First-principles data

compound  symmetry  system  lab value  functional  remark  theoretical bandgap [eV]
BeTe  Fm-3m  -  BeTe (F-43m): band gap 2.8 eV (indirect)  PBEsol+D3(BJ)+SOC  -  0.00
FeKF6  R-3m, no. 166  -  -  evGW0@r2SCAN  -  6.80
ReO3-type ScF3  -  -  -  HISS  -  10.08
Cd4Mg2TeSSe4  C2/m, no. 12  -1.5% (001) biaxial strain  -  LC-ωPBE  doubtful  4.76
thortveitite-type Sc2Ge2O7  C2/m, no. 12  -  -  r2SCAN  -  5.06
stannite-type ZnCu2GeTe4  -  -  -  HISS  -  0.80
hexagonal MoTe2  -  -  band gap 1.0 eV (2H, indirect, bulk)  RS-DDH  -  1.05
Cd2BaO3  Immm, no. 71  -  -  Hartree-Fock+SOC  -  9.49
CsRbO6  Cmmm, no. 65  -  -  HSE06  -  0.00
AlGa2Rh3  P4/mmm, no. 123  in the unit cell of Co3Ga2Al  -  HSE06  -  0.00
GeSiC2  P-6m2  -0.5% uniaxial strain along [11-20]  -  M11  -  6.50
In5P2As2Sb  R3m, no. 160  -  -  optB86b-vdW  -  0.00
AgCuGeSeTe2  P2_1, no. 4  -  -  PBEsol  doubtful: the gap is so narrow that the bands may be crossed or inverted  0.09
AlMg4  I4/m, no. 87  -  -  HSE06  -  0.00
Sc2Te3  C2/c  -  -  LDA  -  0.00
Mn3CuN  P-4m2  -  -  HSE06  -  0.00